First-principles data

| Compound | Symmetry | Method | Result |
|---|---|---|---|
| C₉H₈N₂ | Pc, monoclinic | r²SCAN+rVV10 | VB1–VB2 splitting 0.06 eV |
| K3NbSe4 | Pnma | r²SCAN+rVV10 | electron effective mass along a 1.7 mₑ; effective mass of electrons along the crystallographic c axis 2.4 mₑ; electron effective mass along the b axis 3.4 mₑ |
| H₁₄SiC₄N₂F₆ | P1̄, triclinic | r²SCAN+rVV10 | mh at 5° to [100] 5.8 mₑ; hole effective mass along a direction 15° from [011̄] 8.1 mₑ; hole effective mass along a direction 21° from [11̄1̄] 14 mₑ |
| Ag₂HfS₃ | Cmce, orthorhombic | r²SCAN shifted to the HSE06 gap | computed absorption onset energy minus bandgap 0.36 eV; optical absorption edge at 10 μm⁻¹ (direct transitions only) 2.58 eV; α at 589 nm (direct transitions only) 0.00 per μm; ideal solar conversion efficiency of a 0.5 micron thick PV cell without phonon-assisted absorption 13.2 % |